First-principles data

ZnHfN2 in P3m1 / vdW-DF / calculated largest energy gap near the Fermi level: 2.399 eV / calculated energy separation between the highest filled and lowest empty states: 2.399 eV
Ca2ZnO3 in Immm, neutral calcium on the zinc site, 30-atom simulation cell / DFT-HSE06 / calculated largest energy gap near the Fermi level: 4.723 eV / calculated energy separation between the highest filled and lowest empty states: 4.723 eV
K2CdPbO4 in P2/m / MS-B86bl / calculated largest energy gap near the Fermi level: 1.252 eV / calculated energy separation between the highest filled and lowest empty states: 1.110 eV
Rb2GeCl4Br2 in I4/mmm / DFT-HSE06 / calculated largest energy gap near the Fermi level: 2.620 eV / calculated energy separation between the highest filled and lowest empty states: 2.617 eV
MgCd3Se2Te2 in P3m1, neutral Te vacancy (site 3 of 4), 48-atom cell / CAM-B3LYP / calculated largest energy gap near the Fermi level: 3.162 eV / calculated energy separation between the highest filled and lowest empty states: 3.162 eV
TlCrC2O6 in R-3, neutral chromium self-interstitial, 30-atom simulation cell / DFT-HSE06 / calculated largest energy gap near the Fermi level: 1.925 eV / calculated energy separation between the highest filled and lowest empty states: 1.925 eV / total spin moment per cell: 15 μ_B / maximum atom-resolved spin moment: 3.640 μ_B
Li4UO5 in I4/m, hydrogen-for-oxygen substitution (next to 5 Li and 1 U), 1-in-20 replacement / DFT-HSE06 (remark: doubtful) / calculated largest energy gap near the Fermi level: 1.706 eV
InGa4As4Sb in Cm / mBEEF / calculated largest energy gap near the Fermi level: 0.270 eV / calculated energy separation between the highest filled and lowest empty states: 0.270 eV